Computed values

| Formula | Space group | System | Theory | Remark | Result |
|---|---|---|---|---|---|
| coherent epitaxial Zn film on Nb(110) | - | - | GGA-PBEsol | the same calculation in r2SCAN+rVV10 missed its lab check on wetting | energy cost per film atom of growing monolayer 1 from strain-free bulk metal (negative when wetting is favoured) -0.47 eV; per-atom energy of added monolayer 2 with the unstrained bulk metal as zero 0.04 eV; per-atom energy of added monolayer 3 with the unstrained bulk metal as zero 0.05 eV; first-monolayer wetting energy per unit area relative to the bulk metal (negative = wetting) -1.01 J/m^2; monolayer binding energy per adatom, relative to atoms in vacuum, for the first ML (> 0 if bound) 2.06 eV; ΔE_bury per atom (first ML beneath one substrate layer) 0.88 eV |
| rutile germanium dioxide | P4_2/mnm, #136 | point defect W_i | DD-RSH-CAM | the guest may have taken a host atom's site; this charge state isn't settled | nearest-neighbor W-O distance (charge state +6) 1.76 Å; nearest-neighbor W-O distance (charge state +5) 1.83 Å |
| TiF4 on a (2×2)-O overlayer at fcc hollows on Ir(111), θ_O = 1/4 ML | - | intact molecule, surface coverage 0.98 nm^-2 | vdW-DF2 | partly dissociated, with a bond stretched by over 18%; a bond of the surface opens | shortest bond from adsorbate Ti to surface O 1.79 Å |
| a-InZnO (In:Zn = 1:2) | - | Zn atom (bonded to 5 O; to 4 O without the defect; 2.59 Å from the defect) at interstitial H (charge -1; as a hydroxyl; nearest metals Zn at 2.3 Å, Zn at 2.6 Å, Zn at 2.6 Å, Zn at 2.6 Å and Zn at 2.7 Å) | HSE06 on r2SCAN geometries | such values missed their lab check; a learned potential made the glass; it may ionize in a larger cell; metals trap two of the electrons, and in HSE06 such forms are almost never as stable as charge +1 | ⁶⁷Zn C_Q -21.3 MHz |
| hydroxylated monoclinic HfO2(-111), with 2.3 terminal OH and 2.3 bridging OH per nm² | - | intact adsorbed HfF4, coverage 0.76 per nm² | r2SCAN on r2SCAN+rVV10 geometries | - | vacuum level (VL) shift due to the adsorbate, referenced to the adsorbate-free surface 0.64 eV |
| gas-phase reaction Ru(hfac)2 → Ru(hfac) + hfac | - | hfac: hexafluoroacetylacetonato | ωB97M-V//PBE0-D3(BJ) | not checked against measurements; a ground state's spin is unsure | BDE at 298 K 441.3 kJ mol⁻¹; G(products) − G(reactants) at 298 K and 1 bar 373 kJ mol⁻¹; G(products) − G(reactants) at 500 K and 1 bar 324 kJ mol⁻¹; G(products) − G(reactants) at 700 K and 1 bar 275 kJ mol⁻¹ |
| Co | P63/mmc | cleavage through a sheet of interstitial H in the (0001) plane, 6.37 H per nm² or 1 per 3 primitive cells of the plane, neutral cell, cut between atomic planes 1.98 Å apart, with H in the crystal before cleaving | GGA-PBEsol | - | q_Bader(H) -0.26 e; nearest H–Co separation 1.769 Å; local magnetic moment on H 0.02 μB; length increase ΔL perpendicular to the sheet 0.05 Å |
| ZrO2 in the polar orthorhombic Pca2_1 structure doped with Ge at 6.25% of cation sites and containing uncompensated O vacancies at 3.12% of O sites | - | no applied stress, one SQS realization with cell contents Zr30Ge2O62 | r2SCAN+rVV10 | not checked against measurements | arithmetic mean of the Voigt and Reuss bulk moduli 168 GPa; polycrystalline shear modulus in the Hill approximation 94 GPa |
| Si(100)-(2×1), with one F on each dimer atom | - | Zr atom (in Cl3Zr; bonded to 3 Cl, and to 3 F of the surface) of reacted ZrCl4 (split into Cl3FZr (with F from the slab, on F) and Cl (on Si)), coverage 0.85 per nm² | r2SCAN ΔSCF on r2SCAN+rVV10 geometries | its lab check passed, but had no case like this; its calibration, in a metal, may not carry over; other products may be lower; less sure, as electrons probably drifted into a level that the hole pulls down; less sure for a transition metal in a compound | Zr 3d5/2 BE (vs. E_vac of the adsorbate-free surface, one-point calibration to experiment) 188.46 eV |
| clean (110) surface of tungsten | - | reaction HfCp(NMe2)3 → C11H22HfN3* + H* (by C-H scission; HfCp(NMe2)3 = (cyclopentadienyl)tris(dimethylamido)hafnium) at a full inhibitor layer of benzotriazole (bound by benzotriazole → C6H5N3*; 2.0 per nm²), at a gas pressure of 10 Pa, in a 1.48 nm² simulation cell | transition-state theory on rev-vdW-DF2//r2SCAN+rVV10 | not checked against measurements; an unconfirmed saddle; with estimated vibrations | decadic logarithm of the rate coefficient in s⁻¹ for reaction out of the adsorbed state at 250 °C -0.6 |
| α-cristobalite SiO2(101) with 4.9 single silanols per nm² | - | O atom (in C7H12HfNO2; bonded to O and Hf) of the adsorbed product of the step O-Hf(C5H5)(NMe2)2* + H2O2 → O-Hf(C5H5)(NMe2)(OOH)* + HNMe2 (earlier: HfCp(NMe2)3 binds at O-H and loses NMe2 as HNMe2), coverage 0.61 per nm² | r2SCAN on r2SCAN+rVV10 geometries | the product may have lower forms | ground-state q_Bader(O) -0.57 e |
| incorporated water (one molecule, as H2O or two hydroxyls) in amorphous In-Ga-Zn-O with [In]:[Ga]:[Zn] = 1:3:6 | - | at a site beside a void where it rests at charge 0 as two hydroxyls, with O bonded to Zn at 2.02 Å, Zn at 2.12 Å, In at 2.28 Å, and O bonded to Zn at 1.97 Å, Ga at 1.99 Å | HISS | a learned potential made the glass; not checked against measurements, and a related check on crystals missed; one site in one model | E_2OH − E_molecule -0.35 eV |
| gaseous methylamine (MeNH2) | - | C atom (bonded to 3 H and N), isolated molecule | HSE06 ΔSCF on r2SCAN+rVV10 geometries | - | carbon 1s ionisation energy referred to the vacuum level and calibrated against one measured line 291.62 eV; carbon 1s core-electron binding energy shift (ΔCEBE) from C bonded to 4 H in gaseous CH4 0.78 eV |
| interstitial-type O defect near the boundary of non-crystalline HfO2 on non-crystalline InGaZn4O7 | - | 3.1 Å into the amorphous InGaZn4O7 from interface 1, bonded to 1 Ga + 1 In + 2 Zn at charge 0, bonded to 1 Ga + 1 In + 2 Zn at charge -2 | r²SCAN | one site in one model; includes a wider rearrangement of the stack; the same calculation in HSE06 missed its lab check | effective correlation energy U_eff at charge state -1 -0.11 eV |
| Al–O bond cleavage in Al(OH)F(H2O)-OAl(OH)2(H2O) (a cluster model of Al2O3) by H2O2 in aqueous solution with the reagent's O–O bond left intact | - | with 3 extra explicit water molecules and 1 M etchant, route where the new group first attaches to the metal | ωB97M-V/C-PCM//B3LYP-D4 | this method missed its lab check; the change with temperature is unreliable; the metal has fewer neighbors than in many solids, so may react far more easily than its film; the metal may hold too few waters; ωB97M-V's barriers on metals are below measured ones; forms with a further bridge, which can be much lower, were left out | log10(k_Eyring/s⁻¹) per bond at 80 °C with 1 mol/L etchant 4.0 |
| polar orthorhombic (Pca21) Hf0.5Zr0.5O2 with C on 6.25% of the cation sites | - | stress-free, one quasi-random Hf15Zr15C2O64 cell | r2SCAN+rVV10 | - | mean Born charge of carbon 2.55 e; mean Born charge of hafnium 5.22 e; mean Born charge of zirconium 5.27 e; mean Born charge of oxygen -2.54 e |
| lone cobalt adatom on a pseudomorphic Ta monolayer film on Mo(110) | - | - | r2SCAN+rVV10 | not checked against measurements; functionals disagree on its spin; the added element's arrangement is assumed | hopping diffusion barrier E_hop along the lowest-barrier direction 0.412 eV |
| a shorted capacitor of polar (Pca21) ZrO2 (001) between Pd(111) electrodes | - | 8 cation planes thick, fcc Pd strained to fit the film, abrupt single-domain model, polarization counted from cubic fluorite | r2SCAN+rVV10 | not checked against measurements | lower principal misfit strain in the electrode fitted to the film (+ tensile, − compressive) -4.4 %; highest eigenvalue of the in-plane strain tensor of the electrode matched to the film (tension positive) 5.9 % |
| zinc-blende gallium phosphide | - | point defect As_Ga, in the q = +2 charge state | GGA-PBEsol | - | on-site IFC of As (isotropic) 12.1 eV/Å² |
| zinc-blende Ge0.5Si0.5 | F-43m, #216 | point defect Co_Ge, each chemical potential set to the energy per atom of the pure element | rev-vdW-DF2 with HSE06 band edges | not checked against measurements | formation energy (EF = Eg/2) 1.26 eV; ground-state defect charge for EF − EV = Eg/2 -1 e |
| non-crystalline In–Ga–Zn oxide with [In]:[Ga]:[Zn] = 1:1:4 | - | Zn atom (neighbours O at 1.91, 1.98 and 2.01 Å; nearest metal Zn at 2.84 Å; 1.88 Å from the defect) at an O vacancy (charge +1; the missing O was bonded to 1 Ga and 2 Zn; nearest metals Ga at 1.7 Å, Zn at 1.9 Å, Zn at 2.8 Å, Ga at 3.3 Å and Zn at 3.4 Å) | r²SCAN | a learned potential made the glass; this form is never the stable one in HSE06 | Ns↑ − Ns↓ in the atom's PAW sphere 0.035 electrons; p spin population ρp inside the atom's PAW sphere 0.043 electrons; d component of the site-projected spin magnetisation (PAW sphere) 0.006 electrons |
| Cl-covered Pd(110) at a coverage of 9.3 Cl atoms/nm², starting from the clean surface | - | simulation cell with a 0.86 nm² cross-section parallel to the surface | r2SCAN+rVV10 | a rebuilt layer, which a real surface needn't reach; its electronic state is in doubt; r2SCAN+rVV10's magnetism here may be an artefact | initial mean Bader charge of surface Pd later bonded to 1 added Cl 0.00 e; q_Pd from Bader analysis, averaged over surface Pd with 1 bonded added Cl, after modification 0.12 e; mean Pd–Pd back-bond length before modification, for back bonds that stay intact, surface Pd bonded to 1 of the added Cl 2.739 Å; post-modification average Pd–Pd back-bond distance (unbroken bonds) at surface Pd sites with 1 added Cl 2.754 Å |
| wurtzite GaN with Mg on 8.33% of the cation sites and Ge on 8.33% of the cation sites | - | stress-free, one quasi-random Ga40Mg4Ge4N48 cell, single domain | r2SCAN+rVV10 | not checked against measurements | C11 347 GPa; C12 131 GPa; C13 96 GPa; C33 374 GPa; C44 92 GPa |
| β-Si3N4(0001) surface with 6.0 NH2/nm² and 6.0 NH/nm² | - | reaction N-H* + SiMe3(NHSiMe3) → N-SiMe2(NHSiMe3)* + CH4 (first ligand exchange), calculated in a cell of 1.50 square nanometers | r2SCAN+rVV10 | - | new Si-N bond length in the product 1.72 Å |